formula; symmetry; system; theory; result
intermetallic CaPtAl; Pnma, orthorhombic; -; Eliashberg theory (on r²SCAN's linear response, with PBEsol's spin-orbit correction); "electronic heat capacity coefficient calculated with r2SCAN, after any correction for spin-orbit interaction 4.14 mJ/(mol K²); r2SCAN superconducting critical temperature from the anisotropic Eliashberg equations with any spin–orbit coupling (SOC) correction applied 0.0 K; electron-phonon coupling constant 0.34; isotropic Eliashberg Tc 0.0 K; λep⟨(ħω)²⟩ in r²SCAN, including any correction for spin–orbit coupling 130 meV²; α²F-weighted log-average phonon energy from r2SCAN, including any correction for SOC 13.5 meV"
N3 O1 Ti8; P2/m, monoclinic; spin-orbit: if heavy; r²SCAN with the coupling to phonons; electronic heat capacity coefficient calculated with r2SCAN, after any correction for spin-orbit interaction 14.07 mJ/(mol K²)